DFT results

| formula | symmetry | case | theory | workfunction [eV] |
|---|---|---|---|---|
| (210) tetragonal Ca-Th-Bi compound CaThBi2 surface | P4/mmm | - | DFT-r2SCAN | 4.06 |
| (001) tetragonal calcium iron silicide CaFe2Si2 surface | I4/mmm | - | DFT-r2SCAN | 2.16 |
| SrCoGe2 | Cmcm | (001) surface | DFT-r2SCAN | 3.73 |
| (001) tetragonal palladium antimonide Pd4Sb surface | I4/m | - | DFT-r2SCAN | 4.83 |
| (310) cubic Mn-Co compound MnCo surface | Pm-3m | - | DFT-r2SCAN | 3.97 |
| (10-12) CSiTi2 MAX phase surface | - | - | r2SCAN+rVV10 | 3.46 |
| (32-1) monoclinic scandium titanium oxide ScTi8O6 surface | P2/c | - | DFT-r2SCAN | 3.40 |
| (10-18) hexagonal BNTi2 surface | P6_3/mmc | - | DFT-r2SCAN | 3.61 |
| (331) L21 AlCo2Zr surface | - | - | DFT-r2SCAN | 3.72 |
| ZrCuSi | Pnma | (111) surface | DFT-r2SCAN | 3.41 |
| (001) monoclinic nickel platinum silicide Ni2PtSi6 surface | C2/c | spin polarization neglected | DFT-r2SCAN | 4.59 |
| (110) B2 MgTl surface | - | - | DFT-r2SCAN | 3.81 |
| (100) orthorhombic rhodium zinc phosphide RhZnP surface | Pnma | - | DFT-r2SCAN | 4.77 |
| (0001) rhombohedral MoS4Te2Ti2 surface | R-3m | - | r2SCAN+rVV10 | 5.85 |
| (100) orthorhombic Pr-Ni-Sn compound Pr2NiSn6 surface | Cmmm | spin polarization neglected | DFT-r2SCAN | 4.02 |
| (212) tetragonal Zr-Ga-Al compound ZrGaAl2 surface | P4/mmm | - | DFT-PBEsol | 4.19 |
| (210) cubic Mo-Re-Al compound MoRe2Al surface | Fm-3m | - | DFT-r2SCAN | 4.50 |
| (102) orthorhombic lanthanum tin carbide La3SnC surface | Pnma | - | DFT-r2SCAN | 3.21 |
| (107) tetragonal Zr-Zn-Ga compound ZrZnGa2 surface | I4/mmm | - | DFT-r2SCAN | 3.72 |
| (310) CsCl-type TcTi surface | - | - | DFT-r2SCAN | 3.72 |
| Ti3Sn2B4 | P-3m1 | (0001) surface | DFT-r2SCAN | 4.85 |
| (001) monoclinic lithium zirconium nitride Li4Zr9N12 surface | C2/m | - | DFT-r2SCAN | 1.31 |
| (010) orthorhombic Pd-Pt-Cd-Sn compound PdPtCdSn surface | Cmcm | - | DFT-PBEsol | 4.67 |
| ZrZnAlGe | Pmmm | (111) surface | DFT-r2SCAN | 4.28 |